We ran r2SCAN on H_i defect in amorphous In-Ga-Zn oxide, cation ratio In:Ga:Zn = 1:3:2 (charge state -1, hydroxyl group, O–Ga bonds 2.02 and 2.12 Å, O–Zn bond 2.03 Å, nearest H···O contact 1.61 Å) (remark: a learned potential made the glass; this method's wavenumbers just missed their lab check) and found that its O-H stretching frequency in the harmonic approximation is 3036 cm⁻¹, its d(O–H) is 0.997 Å and its Bader charge of the hydrogen atom is 0.63 e.
We ran r2SCAN on silver interstitial in amorphous SiO₂ (charge state +2, averaged over the lowest-energy site in each cell) (remark: a learned potential made the glass; an electronic state is unsure) and found that its QB(Ag) is 0.96 e and its total magnetic moment is 1 μ_B.